First-principles data

formula, space group, method, calculated least direct gap [eV], observed
rhombohedral CuBr, "R3m, rhombohedral", HSE, 2.35, "CuBr (cubic, F-43m): band gap 2.94 eV (293 K)"